DFT results

At the r2SCAN+U+rVV10 level, hexagonal rubidium manganese bromide in P6₃cm shows a largest atomic moment of 4.53 μB, a magnetisation of 0.00 T and a lead of parallel spins over the best other order of -24 meV per magnetic atom. Measurements on RbMnBr3 (CsNiCl3 type, P63/mmc) find an ordered moment of 3.6 μB (for Mn, extrapolated to 0 K, neutron diffraction).
According to r²SCAN, orthorhombic LuMnSi in Pnma has a bulk modulus of 92 GPa.